When N_O in a-InGaZnO4 (at an O site originally bonded to Ga at 1.93 Å, Zn at 1.95 Å, Ga at 1.97 Å) is calculated with r2SCAN meta-GGA (remark: a learned potential made the glass; not checked against measurements, and a related check on crystals missed; the RPA puts such levels lower in energy; one site in one model; includes a lasting rearrangement of the glass), the trap depth E_c − E_t (+1/-1) is 0.45 eV.